First-principles data

PBEsol (partly with r²SCAN force constants) + T-matrix gives Pt on C's site in 3C-SiC [F-43m] (neutral) (remark: not checked against measurements; from a small supercell, whose images affect the defect strongly) a lowest resonant phonon-scattering frequency, sharp or broad, from the scattering phase shifts of 2.7 THz.